clean (111)A surface of InP with 2×2 reconstruction, reaction H2S(g) → SH* + H* (dissociative adsorption; SH goes to the In atom and H to the P atom) at two bonded surface atoms (bare In and bare P), slab model with a 1.80 nm² lateral cell; ωB97M-V//r²SCAN+rVV10 (remark: r2SCAN+rVV10 missed its lab check on barriers); energy barrier measured from the adsorbed state: 0.76 eV; transition-state energy relative to the separated reactants: 0.32 eV; reverse activation energy: 1.34 eV
otherwise Cl-covered Ge(001) with a (2×1) reconstruction, reaction Cl* + H* → HCl(g) (recombinative desorption) at the two atoms of one dimer (Ge-Cl and Sn-H), slab model with a 2.56 nm² lateral cell; RPBE//r²SCAN+rVV10 (remark: r2SCAN+rVV10 missed its lab check on barriers); activation energy: 1.19 eV; E_b,rev referenced to the adsorbed products: 0.67 eV; overall kinetic barrier for reaction and desorption (largest cumulative climb between any state and a later one): 1.19 eV
hydroxylated (101) surface of α-cristobalite SiO₂, 4.9 OH nm⁻², all single silanols, reaction O-HfI3* + H2O → O-HfI2(OH)* + HI (co-reactant's ligand exchange; following O-H* + HfI4 → O-HfI3* + HI; the grafted Hf is bonded to one O and one OH of the surface), slab model with a 1.63 nm² lateral cell; rev-vdW-DF2//r²SCAN+rVV10 (remark: r2SCAN+rVV10 missed its lab check on barriers); energy barrier from a local minimum to a saddle point, largest along the path: 0.97 eV; transition-state energy relative to the separated reactants: -0.06 eV; reverse reaction barrier, largest minimum-to-saddle-point rise: 0.25 eV
Si₄₂C₁₀O₆₄ model of amorphous silicon oxycarbide containing 9 at.% carbon and no hydrogen, reaction Si-C + CH3OH → Si-OCH3 + H-C of one molecule with one Si-C bond, bond with the minimum transition-state energy among those sampled; PBE0-D3(BJ) on r²SCAN+rVV10 geometries (remark: barely checked against measurements; the glass is a bond-switching model; probably about 0.2 eV too low, to judge by coupled cluster on molecules); activation barrier ΔE‡ referenced to the molecule's most stable precursor state at the bond: 0.81 eV
hydroxylated HfO₂(1̄11) of the monoclinic phase, with 2.3 terminal and 2.3 bridging OH groups per nm², reaction O-H* + O-Mg(OH)* → (O)2Mg* + H2O (condensation; following O-H* + MgCp2 → O-Mg(C5H5)* + CpH and then O-Mg(C5H5)* + H2O → O-Mg(OH)* + CpH; the grafted Mg is bonded to two O and one OH of the surface), simulation box cross-sectional area: 1.31 nm2; r²SCAN+rVV10 (remark: not checked against measurements); activation energy: 1.46 eV; reverse activation barrier E_a,r with respect to the adsorbed products: 0.03 eV; overall kinetic barrier (largest E_later − E_earlier over all pairs of states, counting desorption): 2.76 eV
clean Ge(111)-2×2 with adatoms, reaction GeH3C4H9(g) → GeH2C4H9* + H* (dissociative adsorption; GeH2C4H9 goes to the Ge adatom and H to the Ge rest atom) at an adatom and the nearest rest atom (bare Ge and bare Ge), 1.66 nm² cell; RPBE//r²SCAN+rVV10 (remark: r2SCAN+rVV10 missed its lab check on barriers); energy barrier measured from the adsorbed state: 1.15 eV; transition-state energy relative to the separated reactants: 1.48 eV; reverse activation energy: 1.80 eV; overall kinetic barrier (largest cumulative energy climb between any state and a later one): 1.48 eV
otherwise H-terminated Si(110), reaction SiH3CH3(g) → SiH2CH3* + H* (dissociative adsorption) at two top atoms that face each other across a trough (bare Si and bare Si), slab model with a 1.25 nm² lateral cell; rev-vdW-DF2//r²SCAN+rVV10 (remark: r2SCAN+rVV10 missed its lab check on barriers); energy barrier measured from the adsorbed state: 0.04 eV; transition-state energy relative to the separated reactants: -0.37 eV; reverse activation energy: 2.02 eV; overall kinetic barrier (largest cumulative energy climb between any state and a later one): 0.04 eV
amorphous Al2O3 with 7.2 F per nm², etch step *AlF + *O + HF(g) + H2O(g) → *AlF-F + *O-H + H2O(g) (HF splitting its H-F bond over AlF and O, with H2O as the proton's relay), at a site with one Al that starts bonded to F at 1.78, O at 1.80, O at 1.88, O at 1.88 and O at 1.88 Å, 1.11 nm² cell; r²SCAN+rVV10 (remark: not checked against measurements; a barrierless path may exist; a higher saddle may lie on the way; a lower path may exist; a surface atom is also pulled from its site; one patch of a glass that a learned potential made; one site of one small amorphous model; the saddle covers only a later part of the step; the surface is metastable, as it has a lower form); E_a from the start of the path: 0.34 eV; transition-state energy relative to the separated reactants: -2.37 eV; overall barrier height (greatest energy of any state above any preceding one, desorption steps included): 1.31 eV
CuCl (110), ligand transfer Cl* + HI → I* + HCl, which hands I to a top Cu atom (originally bonded to 3 Cl), periodic surface cell, 1.60 nm² in area; rev-vdW-DF2//r²SCAN+rVV10 (remark: r2SCAN+rVV10 missed its lab check on barriers; a lower path may exist; the whole slab distorted, so it may not be the real surface); energy barrier from the adsorbed state: 0.22 eV; transition-state energy relative to the separated reactants: -0.16 eV; reverse barrier height referenced to the adsorbed products: 0.06 eV
otherwise clean GaAs(111)A-2×2, reaction AsH2C(CH3)3(g) + CH3* → AsHC(CH3)3* + CH4(g) (exchange with a surface group; the molecule's H atom bonds to the surface group's C atom, and the rest of the molecule stays on the surface) at a surface Ga atom, a neighbouring As bears H, 1.66 nm² cell; ωB97M-V//r²SCAN+rVV10 (remark: not checked against measurements); energy barrier measured from the adsorbed state: 1.36 eV; transition-state energy relative to the separated reactants: 0.42 eV; E_b,rev referenced to the adsorbed products: 1.65 eV
β-Si₃N₄(0001) surface with 6.0 Si-H and 6.0 NH groups per nm², etch step (*N)2(*NH)SiH + HF(g) + HF(g) → (*N)2SiHF···*NH2 + HF(g) (HF adding across the Si-N back bond (to *NH), with a second HF as the proton's relay), simulation box with 1.50 nm² in-plane area; RPBE//r²SCAN+rVV10 (remark: r2SCAN+rVV10 missed its lab check on barriers); activation energy E_a with respect to the adsorbed reactant state: 0.80 eV; transition-state energy relative to the separated reactants: 0.27 eV; reverse activation barrier with respect to the adsorbed final state: 0.09 eV; overall barrier height (greatest energy of any state above any preceding one, desorption steps included): 0.95 eV
clean (110) face of GeO₂ in the tetragonal rutile structure, etch step *GeF + HF(g) → *GeF-F + H (on 1 O) (HF splitting its H-F bond; once the site has reacted with 1 HF), simulation box with 1.07 nm² in-plane area; HSE06-D3(BJ)//r²SCAN+rVV10 (remark: not checked against measurements; a higher saddle may lie on the way; other bonds change too; sensitive to the slab's thickness); activation energy E_a with respect to the adsorbed reactant state: 1.37 eV; transition-state energy relative to the separated reactants: 0.58 eV; reverse activation energy: 0.19 eV